DFT results

* KBBr3 [P21/c, monoclinic]: r2SCAN+rVV10 avg. Bader vol. (K) 21.5 Å³, avg. Bader vol. (B) 5.7 Å³, avg. Bader vol. (Br) 36.4 Å³
* Sr-Ru-Ga compound SrRuGa [P4/nmm, tetragonal]: r2SCAN meta-GGA avg. Bader vol. (Sr) 22.8 Å³, avg. Bader vol. (Ru) 23.7 Å³, avg. Bader vol. (Ga) 24.8 Å³